Calculated properties

When In3GaSe4 (space group P3m1) is calculated with PBE+D3(BJ), the lowest optical phonon at the zone centre (negative if imaginary) is 17.97 cm⁻¹.
We ran PET-OMAD-S (machine-learned potential) on GaBP2 (space group R3m) (+2% biaxial strain in the (0001) plane) and found that its lowest optical phonon at the zone centre (negative if imaginary) is 117.3 cm⁻¹.
We ran DFT (PBEsol) on trigonal Be2CaAs2 (space group P-3m1, no. 164) and found that its lowest optical phonon at the zone centre (negative if imaginary) is 84.98 cm⁻¹.
When tetragonal ZrO2 (+3% [001] uniaxial strain) is calculated with PET-OMat-S (machine-learned potential), the lowest optical phonon at the zone centre (negative if imaginary) is 79.85 cm⁻¹.
We ran SevenNet-l3i5 (machine-learned potential) on tetragonal GaInScN3 (space group I4mm, no. 107) and found that its lowest optical phonon at the zone centre (negative if imaginary) is -146.4 cm⁻¹.
We ran MACE-MPA-0 (machine-learned potential) on Y2Fe5Ni5 (space group Amm2) and found that its lowest optical phonon at the zone centre (negative if imaginary) is 87.52 cm⁻¹.
We ran BLYP on trigonal Se2MoO9 (space group P-3m1, no. 164) and found that its lowest optical phonon at the zone centre (negative if imaginary) is -406.4 cm⁻¹.
When tetragonal Pb2SSe (space group P4/mmm, no. 123) is calculated with DFT (PBEsol), the lowest optical phonon at the zone centre (negative if imaginary) is 16.25 cm⁻¹.